At the SOGGA level, a (0 1 0) slab of monoclinic Bi3 Sc1 Se6 [P2_1/m, #11] (8.0 Å slab) shows an electron affinity of 4.35 eV.
According to GGA-PBEsol, a (1 1 0) slab of monoclinic Ba1 Cu1 Sc1 Te3 [P2_1/m, #11] (7.6 Å slab) has an electron affinity of 3.19 eV.
According to PBEsol+D3(BJ), the (11-20) surface of Cd3Zn2S2Se3 [R3m] (8.2 Å film) has an electron affinity of 4.08 eV.
According to HSE06, a (10-11) slab of rhombohedral Cl3 Mn1 Na1 [R-3, #148] (21.6 Å slab) has an electron affinity of 2.08 eV.
At the AM05 level, a (0 0 1) slab of monoclinic Ge1 O2 [C2/m, #12] (15.1 Å slab) shows an electron affinity of 5.63 eV.
At the HSE06 level, a (11-20) slab of hexagonal Ag1 C2 Li1 [P-6m2, #187] (7.5 Å slab) shows an electron affinity of 5.15 eV.
According to HSE06, a (11-20) slab of trigonal Ac2 S2 Te1 [P-3m1, #164] (4.8 Å slab) has an electron affinity of 2.32 eV.
According to HSE06, a (1 1 0) slab of B2 CsH (7.9 Å slab) (remark: doubtful: the cell, or its vacuum, may be too small for this result) has an electron affinity of 0.65 eV.
According to WC, a (1 1 0) slab of orthorhombic Cl3 I1 Pd1 Rb2 [Amm2, #38] (6.2 Å slab) has an electron affinity of 3.85 eV.
According to LDA, a thin film exposing the (101) face of Cd1 O1 (t ≈ 10 Å, outermost Cd atoms replaced with Hg) has an electron affinity of 5.41 eV.
According to r²SCAN+D3(BJ), a (11-20) slab of hexagonal Rb1 Sc1 Te2 [P6_3/mmc, #194] (8.5 Å slab) has an electron affinity of 2.90 eV.
According to GGA-PBEsol, a (1 0 0) slab of orthorhombic Ga1 O4 Ta1 [Pna2_1, #33] (8.4 Å slab) has an electron affinity of 4.65 eV.